DFT results

With LDA + Kubo-Greenwood on PBEsol geometries, we obtain for randomly placed Ni vacancies in NiSi2 (space group Fm-3m) (5.8 per 100 lattice sites, or 17% of the Ni sites, atoms at rest, averaged over directions) (remark: not checked against measurements) an electrical resistivity in the T → 0 limit of 45.8 μΩ-cm and a residual resistivity per unit defect concentration of 7.9 μΩ cm per % of sites. Calculations on randomly located boron interstitial defects (B_i) in hexagonal titanium (space group P63/mmc) (6.2 defects per 100 lattice sites, static lattice, directionally averaged) with LDA + Kubo-Greenwood on PBEsol geometries (remark: not checked against measurements) yield an electrical resistivity in the T → 0 limit of 138 μΩ-cm and a residual resistivity per unit defect concentration of 22 μΩ cm per % of sites. Calculations on randomly located nitrogen interstitial defects (N_i) in cubic ruthenium monoaluminide (space group Pm-3m) (2.8 defects per 100 lattice sites, static lattice, directionally averaged) with r²SCAN + Kubo-Greenwood on PBEsol geometries (remark: not checked against measurements) yield an electrical resistivity in the T → 0 limit of 10.9 μΩ-cm and a residual resistivity per unit defect concentration of 3.9 μΩ cm per % of sites. Calculations on a random distribution of scandium vacancies in cubic scandium trialuminide (space group Pm-3m) (12% of Sc sites, equivalent to 2.9 per 100 total lattice sites, no thermal vibrations, isotropic average) with PBEsol + Kubo-Greenwood (remark: not checked against measurements) yield an electrical resistivity in the T → 0 limit of 33.8 μΩ-cm and a residual resistivity per unit defect concentration of 12 μΩ cm per % of sites. With LDA + Kubo-Greenwood on PBEsol geometries, we obtain for randomly located oxygen interstitial defects (O_i) in tetragonal tungsten silicide (space group I4/mmm) (12.2 defects per 100 lattice sites, static lattice, directionally averaged) (remark: not checked against measurements; the true value may be far higher, owing to localization; the host has few or slow carriers, so it may be off severalfold) an electrical resistivity in the T → 0 limit of 676 μΩ-cm and a residual resistivity per unit defect concentration of 56 μΩ cm per % of sites. Calculations on randomly placed interstitial O atoms in Rh (space group Fm-3m) (2.9 per 100 lattice sites, atoms at rest, averaged over directions) with LDA + Kubo-Greenwood on PBEsol geometries (remark: not checked against measurements) yield an electrical resistivity in the T → 0 limit of 10.8 μΩ-cm and a residual resistivity per unit defect concentration of 3.7 μΩ cm per % of sites. With r²SCAN + Kubo-Greenwood on PBEsol geometries, we obtain for disorder due to antisite defects in tetragonal titanium trialuminide (space group I4/mmm) (D022 phase, LRO parameter η = 0.89, with 1 fully ordered and 0 fully disordered, no thermal vibrations, isotropic average) (remark: not checked against measurements) an electrical resistivity in the T → 0 limit of 99.4 μΩ-cm. With PBEsol + Kubo-Greenwood, we obtain for a-ScSi (simulated melt quench, clamped nuclei) (remark: the same calculation in r2SCAN missed its lab check on glasses; a learned potential made the glass) a resistivity at 0 K of 224 μΩ-cm. Calculations on randomly distributed substitutional Al on Mo sites in cubic molybdenum (space group Im-3m) (3.0 defects per 100 lattice sites, static lattice, directionally averaged) with LDA + Kubo-Greenwood on PBEsol geometries (remark: not checked against measurements) yield an electrical resistivity in the T → 0 limit of 17.4 μΩ-cm and a residual resistivity per unit defect concentration of 5.8 μΩ cm per % of sites. Calculations on randomly distributed substitutional Al on Rh sites in cubic rhodium aluminide (space group Pm-3m) (12% of Rh sites, equivalent to 6.1 per 100 total lattice sites, no thermal vibrations, isotropic average) with r²SCAN + Kubo-Greenwood on PBEsol geometries (remark: not checked against measurements) yield an electrical resistivity in the T → 0 limit of 95.9 μΩ-cm and a residual resistivity per unit defect concentration of 16 μΩ cm per % of sites. With LDA + Kubo-Greenwood on PBEsol geometries, we obtain for antisite disorder in Rh2Si (space group Pnma) (long-range order parameter 0.74, where 1 is ordered and 0 random, atoms at rest, averaged over directions) (remark: not checked against measurements; the perfect host distorts too) an electrical resistivity in the T → 0 limit of 144 μΩ-cm. Calculations on randomly placed W vacancies in W2N (space group I41/amd) (3.1 per 100 lattice sites, or 5% of the W sites, atoms at rest, averaged over directions) with r²SCAN + Kubo-Greenwood on PBEsol geometries (remark: not checked against measurements) yield an electrical resistivity in the T → 0 limit of 83.3 μΩ-cm and a residual resistivity per unit defect concentration of 27 μΩ cm per % of sites. Calculations on a random distribution of niobium vacancies in tetragonal niobium trialuminide (space group I4/mmm) (D0₂₂ structure, 3.1 defects per 100 lattice sites, i.e. 12% of the Nb sublattice, static lattice, directionally averaged) with PBEsol + Kubo-Greenwood (remark: not checked against measurements; the true value may be far higher, owing to localization; the host has few or slow carriers, so it may be off severalfold) yield an electrical resistivity in the T → 0 limit of 451 μΩ-cm and a residual resistivity per unit defect concentration of 140 μΩ cm per % of sites. Calculations on randomly distributed substitutional Cl on C sites in cubic tantalum(IV) carbide (space group Fm-3m) (24% of C sites, equivalent to 12.0 per 100 total lattice sites, no thermal vibrations, isotropic average) with PBEsol + Kubo-Greenwood (remark: not checked against measurements; the lattice partly rebuilt itself on relaxing; a cell changed shape, which a film might not allow; not fully relaxed) yield an electrical resistivity in the T → 0 limit of 142 μΩ-cm and a residual resistivity per unit defect concentration of 12 μΩ cm per % of sites. With PBEsol + Kubo-Greenwood, we obtain for a random distribution of copper vacancies in tetragonal copper dialuminide (space group I4/mcm) (9% of Cu sites, equivalent to 2.9 per 100 total lattice sites, no thermal vibrations, isotropic average) (remark: not checked against measurements; over 15% unsure, as the sampled cells differ; the extrapolation to zero broadening is over 20% unsure) an electrical resistivity in the T → 0 limit of 5.3 μΩ-cm and a residual resistivity per unit defect concentration of 1.9 μΩ cm per % of sites. With r²SCAN + Kubo-Greenwood on PBEsol geometries, we obtain for randomly located carbon interstitial defects (C_i) in cubic elemental tantalum (space group Im-3m) (3.0 defects per 100 lattice sites, static lattice, directionally averaged) (remark: not checked against measurements) an electrical resistivity in the T → 0 limit of 15.6 μΩ-cm and a residual resistivity per unit defect concentration of 5.2 μΩ cm per % of sites. Calculations on randomly distributed substitutional Cu on Ta sites in trigonal tantalum heminitride (space group P-3m1) (5% of Ta sites, equivalent to 3.0 per 100 total lattice sites, no thermal vibrations, isotropic average) with r²SCAN + Kubo-Greenwood on PBEsol geometries (remark: not checked against measurements) yield an electrical resistivity in the T → 0 limit of 51.0 μΩ-cm and a residual resistivity per unit defect concentration of 17 μΩ cm per % of sites. With r²SCAN + Kubo-Greenwood on PBEsol geometries, we obtain for a-Mo48Si12C40 (simulated melt quench, clamped nuclei) (remark: this method missed its lab check on glasses; some light atoms bonded to each other; a learned potential made the glass) a resistivity at 0 K of 189 μΩ-cm. Calculations on a-Ta48Si12N40 (simulated melt quench, clamped nuclei) with PBEsol + Kubo-Greenwood (remark: the same calculation in r2SCAN missed its lab check on glasses; a learned potential made the glass) yield a resistivity at 0 K of 257 μΩ-cm. With LDA + Kubo-Greenwood on PBEsol geometries, we obtain for a random distribution of silicon vacancies in orthorhombic calcium monosilicide (space group Cmcm) (12% of Si sites, equivalent to 6.2 per 100 total lattice sites, no thermal vibrations, isotropic average) (remark: not checked against measurements; the host has few or slow carriers, so it may be off severalfold) an electrical resistivity in the T → 0 limit of 240 μΩ-cm and a residual resistivity per unit defect concentration of 38 μΩ cm per % of sites. With PBEsol + Kubo-Greenwood, we obtain for disorder due to antisite defects in orthorhombic hafnium monosilicide (space group Pnma) (long-range order parameter S = 0.75, with 1 fully ordered and 0 fully disordered, static lattice, directionally averaged) (remark: not checked against measurements; spin-orbit coupling, which is left out, would probably raise it; the lattice partly rebuilt itself on relaxing; a cell changed shape, which a film might not allow) an electrical resistivity in the T → 0 limit of 177 μΩ-cm. With PBEsol + Kubo-Greenwood, we obtain for randomly located oxygen interstitial defects (O_i) in tetragonal zirconium trialuminide (space group I4/mmm) (Al3Zr-type structure, defect concentration 5.8 per 100 sites of the host lattice, static atoms, direction-averaged) (remark: not checked against measurements) an electrical resistivity in the T → 0 limit of 140 μΩ-cm and a residual resistivity per unit defect concentration of 24 μΩ cm per % of sites. Calculations on randomly placed interstitial H atoms in CoSi2 (space group Fm-3m) (2.9 per 100 lattice sites, atoms at rest, averaged over directions) with PBEsol + Kubo-Greenwood (remark: not checked against measurements; the extrapolation to zero broadening is over 20% unsure) yield an electrical resistivity in the T → 0 limit of 4.2 μΩ-cm and a residual resistivity per unit defect concentration of 1.4 μΩ cm per % of sites. Calculations on a random distribution of copper vacancies in orthorhombic Cu3Al (space group Pmmn) (8% of Cu sites, equivalent to 6.2 per 100 total lattice sites, no thermal vibrations, isotropic average) with r²SCAN + Kubo-Greenwood on PBEsol geometries (remark: not checked against measurements; a cell changed shape, which a film might not allow) yield an electrical resistivity in the T → 0 limit of 15.7 μΩ-cm and a residual resistivity per unit defect concentration of 2.5 μΩ cm per % of sites. Calculations on randomly located oxygen interstitial defects (O_i) in tetragonal moly disilicide (space group I4/mmm) (3.2 defects per 100 lattice sites, static lattice, directionally averaged) with LDA + Kubo-Greenwood on PBEsol geometries (remark: not checked against measurements; the extrapolation to zero broadening is over 20% unsure; the cells have too few levels near the Fermi level for a sure extrapolation; the host has few or slow carriers, so it may be off severalfold) yield an electrical resistivity in the T → 0 limit of 166 μΩ-cm and a residual resistivity per unit defect concentration of 52 μΩ cm per % of sites. Calculations on a random distribution of iridium vacancies in cubic IrAl (space group Pm-3m) (24% of Ir sites, equivalent to 11.8 per 100 total lattice sites, no thermal vibrations, isotropic average) with LDA + Kubo-Greenwood on PBEsol geometries (remark: not checked against measurements; spin-orbit coupling, which is left out, would probably raise it) yield an electrical resistivity in the T → 0 limit of 131 μΩ-cm and a residual resistivity per unit defect concentration of 11 μΩ cm per % of sites. Calculations on a-Al3Ni (simulated melt quench, clamped nuclei) with LDA + Kubo-Greenwood on PBEsol geometries (remark: the same calculation in r2SCAN missed its lab check on glasses; not fully relaxed; a learned potential made the glass) yield a resistivity at 0 K of 73.0 μΩ-cm. With PBEsol + Kubo-Greenwood, we obtain for randomly distributed substitutional C on N sites in cubic titanium(III) nitride (space group Fm-3m) (24% of N sites, equivalent to 12.0 per 100 total lattice sites, no thermal vibrations, isotropic average) (remark: not checked against measurements) an electrical resistivity in the T → 0 limit of 7.2 μΩ-cm and a residual resistivity per unit defect concentration of 0.60 μΩ cm per % of sites. With PBEsol + Kubo-Greenwood, we obtain for randomly placed Pd atoms on Si sites in Pd2Si (space group P-62m) (5.8 per 100 lattice sites, or 17% of the Si sites, atoms at rest, averaged over directions) (remark: not checked against measurements; part may come from the host's own distortion; many defects may have changed form on relaxing) an electrical resistivity in the T → 0 limit of 81.9 μΩ-cm and a residual resistivity per unit defect concentration of 14 μΩ cm per % of sites. With PBEsol + Kubo-Greenwood, we obtain for randomly distributed substitutional Zr on Si sites in orthorhombic zirconium disilicide (space group Cmcm) (9% of Si sites, equivalent to 5.9 per 100 total lattice sites, no thermal vibrations, isotropic average) (remark: not checked against measurements; the lattice partly rebuilt itself on relaxing) an electrical resistivity in the T → 0 limit of 185 μΩ-cm and a residual resistivity per unit defect concentration of 31 μΩ cm per % of sites. Calculations on randomly located boron interstitial defects (B_i) in cubic wolfram (space group Im-3m) (6.0 defects per 100 lattice sites, static lattice, directionally averaged) with r²SCAN + Kubo-Greenwood on PBEsol geometries (remark: not checked against measurements; spin-orbit coupling, which is left out, would probably raise it) yield an electrical resistivity in the T → 0 limit of 39.0 μΩ-cm and a residual resistivity per unit defect concentration of 6.5 μΩ cm per % of sites. Calculations on a-W48Si12N40 (simulated melt quench, clamped nuclei) with r²SCAN + Kubo-Greenwood on PBEsol geometries (remark: this method missed its lab check on glasses; a learned potential made the glass) yield a resistivity at 0 K of 262 μΩ-cm.